Relaxed structures from a DFT study of the aqueous cleavage of the Ge-O bond of Ge(GeH3)3-OH (a cluster model of germanium) by F⁻; 3 further explicit waters

They can include metastable forms and fragments. Learned potentials proposed many of the starting structures.

The reactants' complex (1 F, 4 Ge, 16 H and 4 O atoms, charge -1, singlet), relaxed in B3LYP-D4 in a continuum of water:
25
pbc="F F F"
Ge -1.143 -0.767 1.5
Ge 0.969 -0.531 0.284
Ge 2.838 -0.1 1.794
Ge 1.43 -2.446 -1.169
O 0.901 0.989 -0.746
F -1.361 1.244 -1.974
O -2.504 2.492 -0.025
O -2.194 -1.119 -2.63
O 0.108 3.101 0.893
H -1.361 0.422 2.459
H -1.101 -2.063 2.338
H -2.346 -0.85 0.54
H 4.143 0.122 1
H 3.04 -1.304 2.736
H 2.569 1.154 2.651
H 1.785 -3.677 -0.308
H 2.622 -2.142 -2.103
H 0.218 -2.821 -2.05
H -2.876 1.815 0.559
H -2.105 1.982 -0.789
H 0.042 1.049 -1.257
H -1.48 -1.718 -2.367
H -1.868 -0.212 -2.371
H -0.846 2.992 0.683
H 0.521 2.39 0.351

The products' complex (1 F, 4 Ge, 16 H and 4 O atoms, charge -1, singlet), relaxed in B3LYP-D4 in a continuum of water:
25
pbc="F F F"
Ge -1.922 -2.168 -1.695
Ge -0.979 0.071 -1.477
Ge 1.372 0.376 -2.068
Ge -1.949 1.544 0.214
O 0.064 -1.073 0.573
F -1.74 0.87 -3.009
O 3.724 -0.589 0.999
O -0.196 0.824 3.718
O 1.538 0.647 1.754
H -2.934 -2.215 -2.86
H -0.809 -3.199 -1.97
H -2.648 -2.571 -0.396
H 1.481 0.678 -3.578
H 2.189 -0.896 -1.763
H 1.989 1.556 -1.291
H -3.134 2.329 -0.39
H -0.904 2.556 0.724
H -2.464 0.727 1.417
H 0.65 -0.368 1.053
H -0.654 -1.27 1.193
H 3.541 -0.852 0.085
H -1.056 0.871 3.274
H 2.887 -0.094 1.287
H 1.478 1.469 1.246
H 0.475 0.776 2.96

An intermediate (1 F, 4 Ge, 16 H and 4 O atoms, charge -1, singlet), relaxed in B3LYP-D4 in a continuum of water:
25
pbc="F F F"
Ge -0.835 -2.502 0.942
Ge -0.096 -0.375 0.02
Ge 0.649 -0.329 -2.3
Ge -0.95 1.671 1.015
O 1.677 -0.252 0.876
F -2.181 -0.415 -0.88
O -2.715 1.3 -2.731
O 1.202 -0.506 3.533
O 2.749 2.033 -0.133
H -1.26 -3.473 -0.181
H 0.278 -3.191 1.767
H -2.052 -2.298 1.871
H -0.126 -1.347 -3.164
H 2.156 -0.658 -2.406
H 0.433 1.071 -2.92
H 0.073 2.337 1.963
H -2.23 1.377 1.827
H -1.314 2.694 -0.083
H 2.238 -0.994 0.6
H -1.85 1.561 -3.08
H -2.5 0.638 -2.011
H 0.657 -1.305 3.593
H 1.399 -0.418 2.562
H 2.38 1.191 0.245
H 2.218 2.19 -0.927

An intermediate (1 F, 4 Ge, 16 H and 4 O atoms, charge -1, singlet), relaxed in B3LYP-D4 in a continuum of water:
25
pbc="F F F"
Ge -2.29 1.38 -1.586
Ge 0.117 0.978 -1.549
Ge 0.902 -1.333 -1.588
Ge 1.549 2.692 -0.57
O -0.337 0.557 0.838
F 0.452 1.369 -3.383
O -1.92 -1.409 1.248
O 1.79 -0.656 2.278
O 0.074 -2.745 2.111
H -2.716 2.283 -0.411
H -2.69 2.073 -2.907
H -3.071 0.052 -1.484
H 1.455 -1.674 -2.991
H 2.026 -1.556 -0.558
H -0.25 -2.307 -1.274
H 0.7 3.727 0.197
H 2.55 2.062 0.42
H 2.345 3.433 -1.667
H -1.006 -0.223 0.974
H -2.202 -1.766 0.394
H -0.77 -2.244 1.762
H 0.471 0.259 1.307
H 1.809 -0.333 3.191
H 1.206 -1.462 2.302
H -0.192 -3.156 2.946
